Formula; System; Method; Remark; Maximum possible log10 k∞ at 200 °C, k∞ in s⁻¹; Maximum possible log10 k∞ at 300 °C, k∞ in s⁻¹; Maximum possible log10 k∞ at 400 °C, k∞ in s⁻¹
gas-phase reaction SbH2(tBu) → SbH2 + tBu; -; a collision-limit estimate on CCSD(T)//PBE0-D3(BJ); not checked against measurements; -4.3; -0.3; 2.6
the gas-phase reaction SnH3(OH) → SnH3 + OH; -; a collision-limit estimate on CCSD(T)//PBE0-D3(BJ); not checked against measurements; -24.7; -17.4; -12.3
gas-phase reaction HfCl3(OCH2CF3) → HfCl3 + OCH2CF3; -; a collision-limit estimate on CCSD(T)//PBE0-D3(BJ); not checked against measurements; -38.9; -28.7; -21.6
gas-phase reaction CF3I → CF3 + I; -; a collision-limit estimate on PBE0-D3(BJ); not checked against measurements; -6.5; -2.5; 0.4
gas-phase reaction [SiCl2]2 → 2 SiCl2; -; a collision-limit estimate on CCSD(T)//PBE0-D3(BJ); not checked against measurements; 7.9; 9.6; 10.8
gas-phase reaction MoOF4 → MoOF3 + F; -; a collision-limit estimate on CCSD(T)//PBE0-D3(BJ); not checked against measurements; -27.7; -19.6; -13.9
the gas-phase reaction [Cu(NMe2)]2 → 2 Cu(NMe2); -; a collision-limit estimate on r2SCAN-D4//PBE0-D3(BJ); not checked against measurements; -7.1; -2.5; 0.8
gas-phase reaction AlF3(SMe2) → AlF3 + Me2S; -; a collision-limit estimate on PBE0-D3(BJ); not checked against measurements; 3.3; 5.8; 7.5
gas-phase reaction SnMe3(iBu) → SnMe3 + iBu; -; a collision-limit estimate on r2SCAN-D4//PBE0-D3(BJ); not checked against measurements; -7.9; -3.0; 0.4
gas-phase reaction TeMe(hmds) → TeMe + hmds; hmds: bis(trimethylsilyl)amido; a collision-limit estimate on ωB97M-V//PBE0-D3(BJ); "not checked against measurements; spin-orbit coupling is treated only roughly"; -6.1; -1.6; 1.5
gas-phase reaction AlH2(NH2) → AlH(NH2) + H; -; a collision-limit estimate on ωB97M(2)//PBE0-D3(BJ); not checked against measurements; -22.9; -16.0; -11.1
the gas-phase reaction ZrCp2(OEt)2 → ZrCp2(OEt) + OEt; -; a collision-limit estimate on ωB97M-V//PBE0-D3(BJ); not checked against measurements; -22.1; -14.6; -9.3
gas-phase reaction Rh(C5Me5)(CO)2 → Rh(C5Me5)(CO) + CO; -; a collision-limit estimate on r2SCAN-D4//PBE0-D3(BJ); "not checked against measurements; the program warned about an electronic state; a ground state's spin is unsure"; -9.0; -4.3; -0.9
gas-phase reaction SnH3(SMe) → SnH3 + SMe; -; a collision-limit estimate on PBE0-D3(BJ); not checked against measurements; -13.1; -7.7; -4.0
gas-phase reaction Cu(hfac)2(NH2Me) → Cu(hfac)2 + MeNH2; hfac: hexafluoroacetylacetonato; a collision-limit estimate on PBE0-D3(BJ); not checked against measurements; 9.7; 11.1; 12.1
gas-phase reaction [Zr(SMe)4]2 → 2 Zr(SMe)4; -; a collision-limit estimate on r2SCAN-D4//PBE0-D3(BJ); not checked against measurements; 4.4; 7.4; 9.3